Within DFT-PBEsol, ZrTiN2O (space group Cm) (at 20 GPa) is found to have an electron effective mass m* of 1.09 m0.